Simulation summary

We ran LDA on Ta substituting for W (site 1 of 3) in WSe2 (P-6m2) (1 in 12) (remark: doubtful) and found that its net spin magnetization integrated over the cell is 0.045 μB and its largest local magnetic moment (spin contribution) is 0.009 μB. We ran r2SCAN on a neutral Sn vacancy (6-fold site) in Sn2Ge3SiN8 (R3m) (28-atom cell) and found that its net spin magnetization integrated over the cell is 4 μB and its largest local magnetic moment (spin contribution) is 0.547 μB. When the neutral indium vacancy (VIn) in In2Li2STe3 (C2) (32-atom cell) is calculated with r2SCAN+D3(BJ), the net spin magnetization integrated over the cell is 1 μB and the largest local magnetic moment (spin contribution) is 0.292 μB. We ran r2SCAN on nitrogen on the oxygen site (NO) (site 2 of 4) in TiCaGe2O7 (C2) (1 in 21) and found that its net spin magnetization integrated over the cell is 1 μB and its largest local magnetic moment (spin contribution) is 0.659 μB. We ran HSE06 on Te substituting for I in KICl2 (R-3m) (1 in 7) and found that its net spin magnetization integrated over the cell is 1 μB and its largest local magnetic moment (spin contribution) is 0.484 μB. We ran r2SCAN on tantalum on the zinc site (TaZn) in chalcopyrite-type SnZnP2 (1 in 8) (remark: doubtful: the moment doesn't fit the electron count, so bands are partly filled on this k-mesh) and found that its net spin magnetization integrated over the cell is 1.368 μB and its largest local magnetic moment (spin contribution) is 0.579 μB. We ran rMGGAC on cobalt on the bismuth site (Co_Bi) in dreyerite (VBiO4) (25% Co) and found that its net spin magnetization integrated over the cell is 0.000 μB and its largest local magnetic moment (spin contribution) is 0.104 μB. We ran PBEsol on a neutral chlorine interstitial (Cl_i) in Bi2MnMgS4Cl2 (C2/m) (30-atom cell) (remark: not the ground state) and found that its net spin magnetization integrated over the cell is 14 μB and its largest local magnetic moment (spin contribution) is 4.151 μB. We ran LDA on chromium on the copper site (CrCu) in stannite SnCdCu2Se4 (1 in 10) (remark: doubtful: the moment doesn't fit the electron count, so bands are partly filled on this k-mesh) and found that its net spin magnetization integrated over the cell is 4.251 μB and its largest local magnetic moment (spin contribution) is 3.425 μB. We ran GAM on titanium on the vanadium site (Ti_V) in Mg-V-Ni compound Mg2VNi9 (P4/mmm) (1 in 4) and found that its net spin magnetization integrated over the cell is 0.002 μB and its largest local magnetic moment (spin contribution) is 0.001 μB. We ran GAM on a neutral gallium-on-phosphorus antisite defect (GaP) (next to 4 Ga) in indium gallium phosphide (InGa2P3) (Pmn2_1) (24-atom cell) (remark: doubtful: the moment doesn't fit the electron count, so bands are partly filled on this k-mesh) and found that its net spin magnetization integrated over the cell is 0.783 μB and its largest local magnetic moment (spin contribution) is 0.117 μB. We ran PBEsol on nickel on the platinum site (NiPt) (site 1 of 2) in Cr-Pt compound CrPt3 (I4/mmm) (1 in 24) (remark: doubtful) and found that its net spin magnetization integrated over the cell is 0.238 μB.